First-principles data

## Zn-O bond-breaking step in the etching of In, Ga, Zn or Sn oxide (e.g. IGZO or ITO, modeled by the Zn(OH)(H$_{2}$O)$_{2}$-OGa(OH)$_{2}$(H$_{2}$O) cluster) by aqueous OH⁻, 3 further explicit waters, etchant at 1 mol/L, hydrolysis
ωB97M-V/SMD//B3LYP-D4 results
remark: this method missed its lab check; includes the metal's uptake of water; the metal may hold too few waters; forms with a further bridge, which can be much lower, were left out
electronic energy of the reactant complex relative to the isolated reactants: -113.3 kJ mol⁻¹
ΔE$_{elec}$(TS, Zn–O cleavage) vs. separated reactants: -80.2 kJ mol⁻¹
electronic energy of the post-reaction complex with respect to the separated reactants: -101.6 kJ mol⁻¹

## hydroxylated monoclinic HfO2(-111), with 2.3 terminal OH and 2.3 bridging OH per nm², N atom (in C6H6N; bonded to H and C, and to Hf of the surface; accepting an H bond from O) of the adsorbed product of the step OH* + aniline → NHPh* + H2O, coverage 0.76 per nm²
r2SCAN ΔSCF on r2SCAN+rVV10 geometries results
remark: not checked against measurements; the product may have lower forms
N 1s core-level shift (CLS) referenced to N bonded to 2 H and C in a free aniline molecule: -2.78 eV
initial-state part of the N 1s shift (relative to N bonded to 2 H and C in gaseous aniline): -0.68 eV
final-state (screening) part of the N 1s shift (relative to N bonded to 2 H and C in gaseous aniline): -2.10 eV

## In-Ga-Zn oxide (amorphous, 1:3:2 metal atomic ratio), O atom (bonded to 1 In, 1 Ga and 2 Zn; 3.04 Å from the defect) at an O vacancy holding one H (charge -1; as H on metal; the missing O was bonded to 1 Ga and 3 Zn; nearest metals Ga at 1.6 Å, Zn at 1.6 Å, Ga at 2.0 Å, Ga at 3.2 Å and Ga at 3.3 Å)
r²SCAN results
remark: such values missed their lab check; a learned potential made the glass; it may ionize in a larger cell; metals trap two of the electrons, and in HSE06 such forms are almost never as stable as charge +1
¹⁷O QCC (C_Q): -2.85 MHz
quadrupolar asymmetry parameter η$_{Q}$: 0.24

## perovskite CaTiO$_{3}$:Hf (5 Hf_Ti per 8 f.u.), one quasi-random cell, stress-free, space group P1, pseudocubic axes a ≤ b ≤ c, single domain at 0 K and fixed strain
LDA results
remark: the same calculation in r2SCAN+rVV10 missed its lab check; the cell is polar, so this may be a frozen ferroelectric's response; r2SCAN+rVV10 overestimates undoped CaTiO3's permittivity
min. principal dielectric constant (static): 32.6
principal static dielectric constant ε$_{2}$ (ε$_{1}$ ≤ ε$_{2}$ ≤ ε$_{3}$): 36.5
largest principal static dielectric constant: 45.6

## Si(100)-(2×1):H with one H per dimer atom, reaction Si-H* + SiH3Cl → Si-Cl* + SiH4, 1.18 nm² cell, gas at 10 Pa
transition-state theory on optB88-vdW//r2SCAN+rVV10 results
remark: r2SCAN+rVV10 missed its lab check on sticking probabilities
log₁₀ of the net reaction rate per surface site (s⁻¹) at 150 °C, side reactions ignored: -14.5
log₁₀ of the net reaction rate per surface site (s⁻¹) at 250 °C, side reactions ignored: -11.4
log₁₀ of the net reaction rate per surface site (s⁻¹) at 350 °C, side reactions ignored: -9.3
log₁₀ of the net reaction rate per surface site (s⁻¹) at 450 °C, side reactions ignored: -7.7

## gaseous MoCl3(NEt2), name: trichloro(diethylamido)molybdenum
ωB97M-V without VV10//ωB97X-D3(BJ) results
remark: not checked against measurements
average static electronic dipole polarizability: 21.6 Å3

## reaction Mo((CH3)3CN)2(HN(CH3)2)(NH)* → Mo((CH3)3CN)2(NH)* + HN(CH3)2* on Mo/N-terminated β-Mo2N(001)
rev-vdW-DF2 results
remark: this method puts whole depositions too far uphill
reaction energy at infinite separation of the adsorbed species: -0.92 eV

## bare TiN(100) versus amorphous SiO2 with 4.1 OH per nm², initial uptake of (cyclopentadienyl)tris(dimethylamido)hafnium with no inhibitor, precursor at 10 Pa
transition-state theory on optB88-vdW//r2SCAN+rVV10 (no better than guessing on published processes) results
remark: r2SCAN+rVV10 missed its lab check on sticking probabilities; first steps on ideal surfaces, not a film's selectivity; one patch of a glass that a learned potential made; the slab has a lower form; this approach missed its lab check on selectivity; uptake on TiN(100) may be too high
log10(rate on TiN(100) / rate on SiO$_{2}$) at 150 °C: -0.2